Computed values

GaN (gallium nitride), Sn–Fe defect pair (Sn_Ga–Fe_Ga), charge +1, spin 5/2, about Cs symmetry, nucleus: Fe with 4 N at 1.95 to 1.99 Å, part of the defect and with the most spin
functional: HSE06 hybrid DFT
remark: transition-metal guests' couplings missed their lab check; the orbital term is left out, and may be large
⁵⁷Fe hyperfine principal value of smallest magnitude: -15.1 MHz
⁵⁷Fe hyperfine coupling constant A_2 (principal values A_1, A_2, A_3 in order of magnitude): -15.2 MHz
largest-magnitude principal value of the ⁵⁷Fe hyperfine tensor: -15.3 MHz
core polarisation contribution to the ⁵⁷Fe Fermi contact coupling: -27.3 MHz

InP (indium phosphide), substitutional Fe impurity at the In site, charge -1, spin 2, about D2d symmetry, nucleus: Fe with 4 P at 2.43 Å, part of the defect and with the most spin
functional: HSE06 hybrid DFT
remark: transition-metal guests' couplings missed their lab check; the orbital term is left out, and may be large
⁵⁷Fe hyperfine principal value of smallest magnitude: 0.48 MHz
⁵⁷Fe hyperfine coupling constant A_2 (principal values A_1, A_2, A_3 in order of magnitude): -15.8 MHz
largest-magnitude principal value of the ⁵⁷Fe hyperfine tensor: -15.8 MHz
core polarisation contribution to the ⁵⁷Fe Fermi contact coupling: -29.4 MHz

β-Ga2O3 [C2/m, monoclinic], S–Fe defect pair (S_O–Fe_Ga), charge +2, spin 5/2, on the O site with 3 Ga at a mean 1.91 Å and the Ga site with 6 O at a mean 2.00 Å, about C1 symmetry, nucleus: Fe with 5 O at 1.94 to 2.10 Å and 1 S at 2.63 Å, part of the defect and with the most spin
functional: HSE06 hybrid DFT
remark: transition-metal guests' couplings missed their lab check; the orbital term is left out, and may be large
⁵⁷Fe hyperfine principal value of smallest magnitude: -19.3 MHz
⁵⁷Fe hyperfine coupling constant A_2 (principal values A_1, A_2, A_3 in order of magnitude): -19.5 MHz
largest-magnitude principal value of the ⁵⁷Fe hyperfine tensor: -19.8 MHz
core polarisation contribution to the ⁵⁷Fe Fermi contact coupling: -29.5 MHz